PBEsol + SOC + Landauer transport gives the bcc W(110)/N (12.3 atoms/nm²)/bcc W(110) interface (layers listed bottom to top, close-packed directions aligned) (remark: the same calculation in r2SCAN missed its lab check on sharp joins of pure metals; an idealized interface) an AR of 1.62 fΩ m², a 1 − T̄ (T̄ = mean electron transmission probability) of 54.7 % and a Landauer conductance divided by cross-sectional area of 0.3381 ×10¹⁵ S/m².